First-principles data

formula & space group & system & method & remark & result \\
\hline
Mo$_{2}$Rh$_{3}$Co$_{3}$ & P$\bar{6}$m2 & neutral molybdenum vacancy defect (site 2 of 2), supercell of 24 atoms & SOGGA & - & density of electronic states g(E) within roughly 0.4 eV on either side of the Fermi level 1.020 states/eV per atom; spin polarization near the Fermi level -28.54 %; net spin magnetic moment per cell 10.09 Bohr magnetons; maximum spin magnetic moment on a single atom 1.321 Bohr magnetons \\
NbSe2 & P63/mmc & Sb substituting for Se (site 2 of 2), 1 in 32 & rev-vdW-DF2 & - & density of electronic states g(E) within roughly 0.4 eV on either side of the Fermi level 0.642 states/eV per atom \\
Ba$_{3}$AuAg$_{3}$ & C2/m & - & HSE06 & - & density of electronic states g(E) within roughly 0.4 eV on either side of the Fermi level 0.519 states/eV per atom \\
CaLa2CoBi & P2/m & - & vdW-DF-C09 & - & density of electronic states g(E) within roughly 0.4 eV on either side of the Fermi level 0.614 states/eV per atom \\
FeSi$_{2}$ & P4/mmm & scandium substituting for iron, 1/8 substitution & r²SCAN & doubtful & density of electronic states g(E) within roughly 0.4 eV on either side of the Fermi level 0.335 states/eV per atom; spin polarization near the Fermi level 26.01 %; net spin magnetic moment per cell 4.499 Bohr magnetons; maximum spin magnetic moment on a single atom 0.949 Bohr magnetons \\
VNi & Pnma & niobium substituting for vanadium (10-fold site), 1/16 substitution & HSE06 & - & density of electronic states g(E) within roughly 0.4 eV on either side of the Fermi level 0.578 states/eV per atom \\
TaNiP & Pnma & - & GGA-PBEsol & - & density of electronic states g(E) within roughly 0.4 eV on either side of the Fermi level 0.349 states/eV per atom \\
Sc$_{4}$SbBi$_{3}$ & P2/c & - & HISS & - & density of electronic states g(E) within roughly 0.4 eV on either side of the Fermi level 0.102 states/eV per atom \\
AlB2-type HfB$_{2}$ & P6/mmm & - & MGGAC & - & density of electronic states g(E) within roughly 0.4 eV on either side of the Fermi level 0.094 states/eV per atom \\
LaGa2 & P6/mmm & - & r²SCAN & - & density of electronic states g(E) within roughly 0.4 eV on either side of the Fermi level 0.495 states/eV per atom; Hill shear modulus 57.96 GPa; aggregate Young's modulus Y (VRH) 137.5 GPa; elastic stiffness c11 166.7 GPa; elastic stiffness c12 39.26 GPa; elastic stiffness c13 34.56 GPa \\
Nb$_{5}$V & C2/m & - & r²SCAN & - & density of electronic states g(E) within roughly 0.4 eV on either side of the Fermi level 1.385 states/eV per atom \\
In$_{2}$Au$_{4}$BiSb & Amm2 & - & optB88-vdW & - & density of electronic states g(E) within roughly 0.4 eV on either side of the Fermi level 0.387 states/eV per atom \\